DFT results

* ordered Ga<sub>0.5</sub>Al<sub>0.5</sub>P<sub>0.75</sub>As<sub>0.25</sub> (No. 38): DFT (LDA) calculated electronic band gap 1.28 eV
* LaLuF<sub>6</sub> (No. 10), lattice parameters set to YLuF<sub>6</sub> values: DFT-PBE calculated electronic band gap 6.82 eV